Calculated properties

formula, space group, case, functional, remark, result
diamond cubic Si, Fd-3m, "gold–tellurium defect pair (Au_Si–Te_Si), charge +1, spin 1, about C3v symmetry, nucleus: Si with 4 Si at 2.35 to 2.36 Å, 5.92 Å from the atom with the most spin, mean of 6 alike", DD-PBE0 on HSE06 geometries, the ground state is unsure, Voronoi spin population of the atom 0.034 electrons
HfSiO4, I4_1/amd, "phosphorus–yttrium defect pair (P_Si–Y_Hf), charge +1, spin 1/2, about Cs symmetry, nucleus: Si with 4 O at 1.59 to 1.69 Å, 1.69 Å from the atom with the most spin", DD-PBE0 on HSE06 geometries, -, Voronoi spin population of the atom -0.015 electrons
tetragonal rutile SnO2, -, "osmium substitutional on tin, charge +3, spin 1/2, about D2h symmetry, nucleus: Sn with 6 O at 2.03 to 2.23 Å, 3.8 Å from the atom with the most spin, mean of 4 alike", PBEsol on HSE06 geometries, -, Voronoi spin population of the atom 0.002 electrons
zincblende SiGe, F-43m, "nickel substitutional on silicon, an ordered alloy, charge -2, spin 1, about C3v symmetry, nucleus: Si with 4 Ge at 2.40 to 2.41 Å, 3.87 Å from the atom with the most spin, mean of 6 alike", r2SCAN on HSE06 geometries, -, Voronoi spin population of the atom 0.034 electrons
wurtzite AlN, -, "boron–gallium defect pair (B_Al–Ga_Al), charge +1, spin 1/2, about C1 symmetry, nucleus: Al with 4 N at 1.86 to 1.88 Å, 1.88 Å from the atom with the most spin, the lower in isotropic coupling's size of 2 such", PBEsol on HSE06 geometries, -, Voronoi spin population of the atom 0.002 electrons
HfZrO4, Pc, "fluorine–fluorine defect pair (F_O–F_O), polar orthorhombic phase, Hf and Zr in alternate (001) planes, charge +1, spin 1/2, on the O site with 1 Hf and 2 Zr at a mean 2.11 Å and the O site with 2 Hf and 1 Zr at a mean 2.11 Å, about C1 symmetry, nucleus: F with 2 Hf at 2.14 to 2.28 Å and 1 Zr at 2.33 Å, part of the defect, 2.33 Å from the atom with the most spin", PBEsol on HSE06 geometries, this charge is never the stable one, Voronoi spin population of the atom 0.008 electrons
zincblende GaP, -, "zinc–hydrogen defect pair (Zn_Ga–H_i), charge -1, spin 1/2, about Cs symmetry, nucleus: Ga with 4 P at 2.37 to 2.58 Å, with the most spin", hybrid DFT (HSE06), this charge is never the stable one, Voronoi spin population of the atom 0.267 electrons; integrated s spin density inside the atomic PAW sphere 0.109 electrons; PAW-sphere p spin population of the atom 0.146 electrons
monoclinic HfO2, P2_1/c, "carbon–indium defect pair (C_O–In_Hf), charge 0, spin 1/2, on the O site with 3 Hf at a mean 2.08 Å, about C1 symmetry, nucleus: Hf with 7 O at 2.04 to 2.26 Å, 3.02 Å from the atom with the most spin", DD-PBE0 on HSE06 geometries, -, Voronoi spin population of the atom 0.011 electrons
baddeleyite (ZrO2), -, "palladium substitutional on zirconium, charge +1, spin 1/2, about C1 symmetry, nucleus: Zr with 7 O at 2.05 to 2.36 Å, 2.36 Å from the atom with the most spin", DD-PBE0 on HSE06 geometries, "a lower, rearranged state exists", Voronoi spin population of the atom -0.010 electrons
MgO, Fm-3m, "B on Mg's site next to Sc on Mg's site, charge +1, spin 1/2, about Cs symmetry, nucleus: Sc with 6 O at 2.04 to 2.19 Å, part of the defect, 3.45 Å from the atom with the most spin", PBEsol on HSE06 geometries, -, Voronoi spin population of the atom 0.001 electrons
4H-SiC, P6_3mc, "magnesium–scandium defect pair (Mg_Si–Sc_Si), 4H polytype, charge 0, spin 3/2, on the hexagonal site of Si and the quasi-cubic site of Si, about Cs symmetry, nucleus: C with 3 Si at 1.88 to 1.89 Å and 1 Mg at 2.12 Å, 3.55 Å from the atom with the most spin", r2SCAN on HSE06 geometries, the ground state is unsure, Voronoi spin population of the atom 0.447 electrons
beta-Ga2O3, C2/m, "calcium–vacancy defect pair (Ca_Ga–V_O), charge +3, spin 1, on the Ga site with 4 O at a mean 1.84 Å and the O site with 3 Ga at a mean 1.91 Å, about C1 symmetry, nucleus: Ga with 4 O at 1.82 to 1.86 Å, 3.38 Å from the atom with the most spin", r2SCAN on HSE06 geometries, -, Voronoi spin population of the atom -0.002 electrons
α-quartz SiO2, -, "boron–potassium defect pair (B_Si–K_i), charge +1, spin 1/2, about C1 symmetry, nucleus: Si with 4 O at 1.59 to 1.65 Å, 1.65 Å from the atom with the most spin", r2SCAN on HSE06 geometries, -, Voronoi spin population of the atom -0.010 electrons
wurtzite GaN, P6_3mc, "iron–lithium defect pair (Fe_Ga–Li_i), charge +1, spin 5/2, about Cs symmetry, nucleus: Fe with 4 N at 1.96 to 1.99 Å, part of the defect and with the most spin", hybrid DFT (HSE06), -, Voronoi spin population of the atom 4.141 electrons; integrated s spin density inside the atomic PAW sphere 0.017 electrons; PAW-sphere p spin population of the atom 0.089 electrons; d-orbital spin population in the atom's PAW sphere 3.943 electrons
hexagonal La2O3, P-3m1, "yttrium–yttrium defect pair (Y_La–Y_La), charge +1, spin 1/2, about Cs symmetry, nucleus: La with 7 O at 2.36 to 2.69 Å, 2.64 Å from the atom with the most spin", PBEsol on HSE06 geometries, -, Voronoi spin population of the atom -0.005 electrons
β-Si3N4, -, "hafnium–silicon defect pair (Hf_Si–Si_N), charge 0, spin 1/2, on the N site with 3 Si at a mean 1.74 Å, about C1 symmetry, nucleus: Si with 1 N at 2.03 Å and 2 Si at 2.34 to 2.35 Å, part of the defect and with the most spin", DD-PBE0 on HSE06 geometries, -, Voronoi spin population of the atom 0.419 electrons
α-Al2O3, R-3c, "hafnium–zirconium defect pair (Hf_Al–Zr_Al), charge +1, spin 1/2, about C3 symmetry, nucleus: Hf with 6 O at 2.00 to 2.13 Å, part of the defect, 2.75 Å from the atom with the most spin", DD-PBE0 on HSE06 geometries, -, Voronoi spin population of the atom 0.243 electrons
cubic InP, F-43m, "phosphorus–phosphorus defect pair (P_In–P_In), charge -1, spin 1/2, about C1 symmetry, nucleus: In with 4 P at 2.55 to 2.58 Å, 3.83 Å from the atom with the most spin", PBEsol on HSE06 geometries, this charge is never the stable one, Voronoi spin population of the atom 0.019 electrons
diamond-cubic Ge, Fd-3m, "bismuth–vacancy defect pair (Bi_Ge–V_Ge), at the measured lattice, charge -2, spin 1/2, about Cs symmetry, nucleus: Bi with 4 Ge at 2.73 to 3.20 Å, part of the defect, 3.29 Å from the atom with the most spin", hybrid DFT (HSE06), probably depends on the cell's size; sensitive to the k-mesh, Voronoi spin population of the atom 0.003 electrons; integrated s spin density inside the atomic PAW sphere -0.001 electrons; PAW-sphere p spin population of the atom -0.007 electrons; d-orbital spin population in the atom's PAW sphere 0.005 electrons
bixbyite In2O3, Ia-3, "Mo on In's site next to interstitial F, charge +1, spin 1/2, on the In site with 6 O at a mean 2.19 Å, about C1 symmetry, nucleus: Mo with 6 O at 1.85 to 2.18 Å and 1 F at 2.07 Å, part of the defect and with the most spin", PBEsol on HSE06 geometries, -, Voronoi spin population of the atom 0.723 electrons
Si2N2O, Cmc2_1, "nickel substitutional on silicon, charge +1, spin 5/2, about C1 symmetry, nucleus: Ni with 1 O at 1.75 Å and 3 N at 1.85 to 1.89 Å, part of the defect and with the most spin", PBEsol on HSE06 geometries, -, Voronoi spin population of the atom 1.896 electrons
ZrSiO4, I4_1/amd, "aluminum–yttrium defect pair (Al_Si–Y_Zr), charge -1, spin 1/2, about Cs symmetry, nucleus: Al with 4 O at 1.70 to 1.80 Å, part of the defect, 1.8 Å from the atom with the most spin", hybrid DFT (HSE06), -, Voronoi spin population of the atom -0.004 electrons; integrated s spin density inside the atomic PAW sphere -0.003 electrons; PAW-sphere p spin population of the atom -0.006 electrons; d-orbital spin population in the atom's PAW sphere 0.001 electrons
cubic GaAs, -, "boron–hydrogen defect pair (B_Ga–H_i), charge 0, spin 1/2, about C3v symmetry, nucleus: Ga with 4 As at 2.43 to 2.45 Å, 2.43 Å from the atom with the most spin, mean of 3 alike", hybrid DFT (HSE06), -, Voronoi spin population of the atom 0.007 electrons; integrated s spin density inside the atomic PAW sphere -0.004 electrons; PAW-sphere p spin population of the atom -0.008 electrons; d-orbital spin population in the atom's PAW sphere 0.010 electrons